Computed values

CsPdO6I (P312), neutral Cs interstitial, 27-atom cell, from the pure elements / GGA-PBEsol / defect formation energy: -1.39 eV
trigonal FeCo7Ni2 (P3m1) / HSE (remark: doubtful: the run may have ended in a false, metastable or unconverged electronic or spin state) / mean density of states in a window of roughly ±0.4 eV centred on E_F: 0.360 states/eV per atom / spin polarisation in the vicinity of the Fermi level: -45.59 % / largest on-site spin moment: 3.007 μ_B
trigonal PdNi (P3m1) / MEAM (force field) / softest optical mode frequency at q = 0 (negative if unstable): 71.22 cm-1
rhombohedral AuSn3Te4 (R3m) / AM05 / mean density of states in a window of roughly ±0.4 eV centred on E_F: 0.390 states/eV per atom
cubic MgPd2Ga (Fm-3m), neutral Ga-site vacancy (VGa), supercell of 32 atoms / BEEF-vdW / mean density of states in a window of roughly ±0.4 eV centred on E_F: 0.435 states/eV per atom
rhombohedral AcScO3 (R-3c), neutral Ac-site vacancy (VAc), supercell of 40 atoms / GGA-PBEsol / total spin moment per cell: 2.926 μ_B / largest on-site spin moment: 0.165 μ_B
monoclinic Cs2CaCd2Te4 (C2/m), neutral native Cd interstitial (Cd_i), supercell of 36 atoms / DSH / theoretical widest gap in the density of states around E_F: 2.097 eV / theoretical occupied-unoccupied gap: 2.097 eV
monoclinic Nb2V2W3 (Cm) / r²SCAN (remark: doubtful: it includes the strain energy of another functional's geometry) / alloy formation enthalpy from the R-3m parent compounds V4W3 and Nb4W3: 42.40 meV atom⁻¹
MgCdS2 (Pmc21), neutral Cd-on-Mg antisite, 32-atom cell, from the pure elements / LDA (remark: doubtful: it includes the strain energy of another functional's geometry) / defect formation energy: 1.53 eV
orthorhombic ScSeCl (Pmmn), atomically thin sheet, 3 layers thick / EV93 / E_vac − E_VBM: 5.85 eV
triclinic Sb2SeTe2 (P-1), atomically thin sheet, 1 monolayer / PET-OMAD-S+D3(BJ) (machine-learned potential) / cleaving energy: 0.75 J m⁻²
RuCuAl3 (I4mm), (110) surface, 8.8 Å film / r2SCAN+rVV10 (remark: doubtful: it includes the strain energy of another functional's geometry) / surface energy γ: 1.60 J m⁻²